{"formula": "one H₂S molecule on unsupported monolayer h-BN containing a four-vacancy cluster (one N site and its three first neighbors) with substitutional O at its 6 edge sites", "case": "at the transition state for passing through", "xc": "r²SCAN+rVV10", "aperture expansion (mean in-plane nearest-neighbor displacement away from the guest) [Å]": 0.13}
{"formula": "one Ar atom on isolated single-layer h-BN with a tetravacancy of one N and its three neighbours, functionalized with 6 H atoms, one on each rim atom", "case": "at the transition state for passing through", "xc": "r²SCAN+rVV10", "pore widening as mean in-plane displacement of the nearest H atoms away from the guest [Å]": 0.16}
{"formula": "one Ne atom on free-standing monolayer 1H-WS2 with a vacancy of one W and three of its S neighbours (cut from the upper face)", "case": "at the transition state for passing through", "xc": "r²SCAN+rVV10", "remark": "the defect has reconstructed, with an atom moved to another site", "pore widening as mean in-plane displacement of the nearest S atoms away from the guest [Å]": 0.43, "largest atomic shift in the 2D host lattice [Å]": 1.08, "E_def(sheet) [eV]": 1.56, "total spin moment Ms [μ_B]": 0.00}